## complex of added H and an N dangling bond (two Si nearest neighbors) in the vicinity of the Si3N4/Si(001) interface, 4.1 Å deep in a-Si3N4, measured from interface 2
r²SCAN results
remark: one site in one model; a lower structure may be missing; not checked against measurements
binding energy (positive if bound) relative to interstitial H 4.3 Å into the amorphous Si3N4 (Fermi level at the VBM of Si): 1.51 eV
binding energy (positive if bound) relative to interstitial H 4.3 Å into the amorphous Si3N4 (Fermi level at mid-gap of Si): 1.51 eV
binding energy (positive if bound) relative to interstitial H 4.3 Å into the amorphous Si3N4 (Fermi level at the CBM of Si): 1.39 eV